When Sc4Rh2Pd (R-3m) is calculated with r2SCAN meta-GGA, the Sc-3d N(E_F) per eV per Sc atom is 0.53, the Rh-4d N(E_F) per eV per Rh atom is 0.12 and the Pd-4d N(E_F) per eV per Pd atom is 0.056.
We ran r2SCAN meta-GGA on Y₄InC₂Bi (P6̄m2, no. 187) and found that its Y-4d N(E_F) per eV per Y atom is 0.29, its In-5s N(E_F) per eV per In atom is 0.045, its In-5p N(E_F) per eV per In atom is 0.32, its C-2p N(E_F) per eV per C atom is 0.018, its Bi-6s N(E_F) per eV per Bi atom is 0.012 and its Bi-6p N(E_F) per eV per Bi atom is 0.34.
When Fe₅As (Cmmm, no. 65) is calculated with r2SCAN meta-GGA, the Fe-3d N(E_F) per eV per Fe atom is 0.64, the As-4s N(E_F) per eV per As atom is 0.034 and the As-4p N(E_F) per eV per As atom is 0.31.
When Ba₂PdAu (Fm3̄m, no. 225) is calculated with r2SCAN meta-GGA, the Ba-5d N(E_F) per eV per Ba atom is 0.66, the Pd-4d N(E_F) per eV per Pd atom is 0.080 and the Au-5d N(E_F) per eV per Au atom is 0.032.
We ran r2SCAN meta-GGA on Pt2Cu (Cmcm) and found that its Pt-5d N(E_F) per eV per Pt atom is 0.73 and its Cu-3d N(E_F) per eV per Cu atom is 0.32.
When Ti₅Ta₂Nb₂ (P1̄, no. 2) is calculated with r2SCAN meta-GGA, the Ti-3d N(E_F) per eV per Ti atom is 1.26, the Ta-5d N(E_F) per eV per Ta atom is 0.84 and the Nb-4d N(E_F) per eV per Nb atom is 0.89.
When CaZn₂Sn₂ (P4/nmm, no. 129) is calculated with r2SCAN meta-GGA, the Ca-3d N(E_F) per eV per Ca atom is 0.12, the Zn-3d N(E_F) per eV per Zn atom is 0.007, the Sn-5s N(E_F) per eV per Sn atom is 0.033 and the Sn-5p N(E_F) per eV per Sn atom is 0.28.
We ran r2SCAN meta-GGA on PbMo6Se8 (R-3) and found that its Pb-6s N(E_F) per eV per Pb atom is 0.008, its Pb-6p N(E_F) per eV per Pb atom is 0.20, its Mo-4d N(E_F) per eV per Mo atom is 0.73 and its Se-4p N(E_F) per eV per Se atom is 0.28.
When Sc₅Pd₄Zn (P4/mmm, no. 123) is calculated with r2SCAN meta-GGA, the Sc-3d N(E_F) per eV per Sc atom is 0.79, the Pd-4d N(E_F) per eV per Pd atom is 0.24 and the Zn-3d N(E_F) per eV per Zn atom is 0.015.
We ran r2SCAN meta-GGA on Ti₃Ru₄Sn (Pmmm, no. 47) and found that its Ti-3d N(E_F) per eV per Ti atom is 0.17, its Ru-4d N(E_F) per eV per Ru atom is 0.065, its Sn-5s N(E_F) per eV per Sn atom is 0.019 and its Sn-5p N(E_F) per eV per Sn atom is 0.043.
We ran r2SCAN meta-GGA on Lu₂Ir₂O₇ pyrochlore and found that its Lu-5d N(E_F) per eV per Lu atom is 0.030, its Lu-4f N(E_F) per eV per Lu atom is 0.002, its Ir-5d N(E_F) per eV per Ir atom is 0.87 and its O-2p N(E_F) per eV per O atom is 0.11.
When La₂MnTaN₅ (Cmc2₁, no. 36) is calculated with r2SCAN meta-GGA, the La-5d N(E_F) per eV per La atom is 0.078, the La-4f N(E_F) per eV per La atom is 0.026, the Mn-3d N(E_F) per eV per Mn atom is 0.26, the Ta-5d N(E_F) per eV per Ta atom is 0.18 and the N-2p N(E_F) per eV per N atom is 0.039.
We ran r2SCAN meta-GGA on Sc₄Ir₂Pd (R3̄m, no. 166) and found that its Sc-3d N(E_F) per eV per Sc atom is 0.51, its Ir-5d N(E_F) per eV per Ir atom is 0.12 and its Pd-4d N(E_F) per eV per Pd atom is 0.058.
When Sr2IrGe (Amm2) is calculated with r2SCAN meta-GGA, the Sr-4d N(E_F) per eV per Sr atom is 0.30, the Ir-5d N(E_F) per eV per Ir atom is 0.52, the Ge-4s N(E_F) per eV per Ge atom is 0.013 and the Ge-4p N(E_F) per eV per Ge atom is 0.51.
We ran r2SCAN meta-GGA on LaAgZnIn (F-43m) and found that its La-5d N(E_F) per eV per La atom is 0.57, its La-4f N(E_F) per eV per La atom is 0.17, its Ag-4d N(E_F) per eV per Ag atom is 0.034, its Zn-3d N(E_F) per eV per Zn atom is 0.007, its In-5s N(E_F) per eV per In atom is 0.10 and its In-5p N(E_F) per eV per In atom is 0.35.
When Cr2Ni9Ir (P-1) is calculated with r2SCAN meta-GGA, the Cr-3d N(E_F) per eV per Cr atom is 1.12, the Ni-3d N(E_F) per eV per Ni atom is 1.11 and the Ir-5d N(E_F) per eV per Ir atom is 0.94.